PBEsol run on TiSiCSn (Pmn21) finished: density of electronic states g(E) within roughly 0.2 eV on either side of the Fermi level = 0.583 states/eV per atom
LDA run on As2Bi2GaIn3 (R3m, No. 160) (remark: without LO-TO splitting) finished: highest Γ-point phonon frequency = 215 cm-1
rev-vdW-DF2 run on AgInLi2 (F-43m, No. 216) finished: bulk elastic modulus = 45 GPa
HSE06@PBE run on ClGe2N, two-dimensional (2D) nanosheet, +1% biaxial strain in its plane finished: VBM depth below vacuum = 4.98 eV